According to r²SCAN-D4//ωB97X-D3(BJ), gaseous Zn(NH2)2 (name: diamidozinc) (remark: not checked against measurements; the ion is at best metastable) has an adiabatic electron affinity of -0.15 eV and a VDE of the anion of 0.55 eV.

At the CCSD(T)//ωB97X-D3(BJ) level, gaseous SiH2F2 (name: difluorosilane) (remark: the ion is at best metastable) shows an adiabatic electron affinity of -0.94 eV.

According to r²SCAN-D4//ωB97X-D3(BJ), gaseous S(OH)2 (name: dihydroxosulfur) (remark: not checked against measurements; the ion is at best metastable) has an adiabatic electron affinity of 0.28 eV and a VDE of the anion of 2.31 eV.

According to ωB97M-V//ωB97X-D3(BJ), gaseous C7H8N (SMILES Cc1ccc([NH])cc1) (remark: not checked against measurements) has an adiabatic electron affinity of 1.44 eV.